Computed values

one-shot HSE06 on r²SCAN+rVV10 orbitals and geometries run on a free-standing (112) film of 8 cation layers cut from tetragonal (P42/nmc) HfO2, indexed on a 3.6 × 3.6 × 5.2 Å cell, with 3 H2O taken up on each face per 36 Å² cell (remark: the same calculation in r2SCAN+rVV10 missed its lab check; it may have no barrier to the lower form; only metastable) finished: surface energy γ (mean of both faces, relative to the crystal and free H2O at 0 K) = -0.19 J/m2, adsorption energy per H₂O relative to the bare film (negative if favorable) = -1.427 eV
r²SCAN+rVV10 run on Pca2_1 ZrO₂ (101) slab in vacuum (12 cation layers), spontaneous polarization along c, (1×2) supercell, 1 O²⁻/74 Å² shifted from the − face to the + face (remark: not checked against measurements) finished: surface energy γ (mean of both faces) = 1.96 J/m2, E − E(bulk monoclinic P21/c) = 412.9 meV per cation, relative energy of the parent bulk polymorph, referenced to bulk monoclinic P21/c = 34.8 meV per cation, vacuum level difference between the polar faces (positive minus negative) = 0.59 eV